Calculated properties

Y2Br3Cl3 (R3) | r2SCAN+rVV10 | cell volume per atom 32 A^3/atom
PaON (P4/nmm) | the Bethe-Salpeter equation (on r2SCAN's bands) | S1 exciton binding energy (BSE) 0.184 eV | energy of the first bright exciton relative to the lowest singlet exciton 20 meV | total oscillator strength of the lowest bright exciton 0.13 per nm³ | oscillator strength f of the lowest-energy bright exciton, maximized over light polarization 0.2 per nm³ | singlet–triplet energy gap ΔEST 54.5 meV
KAuI2 (I4/mcm) | r2SCAN+rVV10 | E_form -0.8 eV per atom
zuktamrurite (FeP2) | r2SCAN | theoretical density 5.19 g/cc | decomposition energy (negative if stable) -38 meV per atom | energy of cohesion 4.25 eV per atom; vs experiment: density 5.12 g/cm³ (X-ray)
SrHgCl4 (I41/a) | HSE06 | calculated minimum direct band gap 4.16 eV
CsMgI3 (P63/mmc) | r2SCAN | E_form -1.5 eV per atom
Re2BeAl (P4mm) | anisotropic Eliashberg theory in PBEsol | critical temperature within the anisotropic Migdal–Eliashberg formalism 0.2 K
BiCO2I3 (P4mm) | r2SCAN+D4 | total magnetic moment per atom 0.0 μB per atom
NaBaLaCl6 (P3) | PBEsol, harmonic | lowest Γ-point optical phonon frequency (PBEsol, negative if imaginary) 64 cm⁻¹ | GGA-PBEsol frequency of the top Gamma-point phonon excluding the LO shift 227 cm⁻¹ | PBEsol frequency of the softest cell-doubling mode (negative values denote imaginary modes) 39 cm⁻¹ | PBEsol frequency of the most unstable phonon mode (negative, or 0 if no mode is unstable) 0 cm⁻¹ | maximum lattice vibrational frequency at the PBEsol level 238 cm⁻¹ | average phonon frequency (PBEsol) 138 cm⁻¹
ordered CsSn0.5Ge0.5Cl3 (R3m) | HSE06 | calculated band gap Eg 2.1 eV
Tl3NbTe4 (I-43m) | r2SCAN, of the electrons alone, at long wavelengths | birefringence δ 0.000 | real part of the refractive index 3.127
H2Si2O3 (P6mm) | HSE06 | calculated band gap Eg 8.1 eV